{"compound": "InCu₃O₂ (0001)", "space_group": "R-3m", "system": "6.5 Å thick", "method": "PBE+D3(BJ)", "VBM depth below vacuum [eV]": 4.72}
{"compound": "2H-MoSe2", "space_group": "P63/mmc", "system": "neutral Li interstitial, 24-atom cell, Mo-rich", "method": "optB88-vdW", "remark": "doubtful: it includes the strain energy of another functional's geometry", "defect formation energy [eV]": -0.03}
{"compound": "Ca₂Pt₃O₈", "space_group": "R-3m", "system": "Cuᵢ× center, vs. pure elements, 26 atoms/cell", "method": "PBE", "defect formation energy [eV]": 2.04}
{"compound": "MgHgZnTe₃ (100)", "space_group": "Imm2", "system": "8.9 Å thick", "method": "PBE", "VBM depth below vacuum [eV]": 5.23}
{"compound": "LaRu₂Si₂ (100)", "space_group": "I4/mmm", "system": "6.3 Å thick", "method": "PBEsol", "average distance from each atom to its closest neighbor [Å]": 2.523, "slab thickness d between the centres of the outermost atoms [Å]": 4.231, "separation of the closest pair of atoms [Å]": 2.328}
{"compound": "BeMgO₂ (11-20)", "space_group": "P3m1", "system": "6.1 Å thick", "method": "HSE06@PBE", "calculated energy gap [eV]": 5.11}
{"compound": "ordered Ge₀.₅Si₀.₅O₂ (100)", "space_group": "P-42₁m", "system": "6.5 Å thick", "method": "HSEsol", "electron affinity [eV]": 5.01}
{"compound": "ordered SnSe₁.₇₅S₀.₂₅", "space_group": "P3m1", "method": "rVV10", "modulus of rigidity (Hill average) [GPa]": 17.19, "aggregate Young's modulus Y (VRH) [GPa]": 44.32, "largest normal-mode wavenumber at the simulation cell's Brillouin-zone center [cm^-1]": 255.8, "energy of mixing ΔE_mix (reference states: SnS₂ and SnSe₂, both in space group P-3m1) [meV per atom]": 3.146, "Poisson's ratio ν_H in the Hill approximation": 0.289}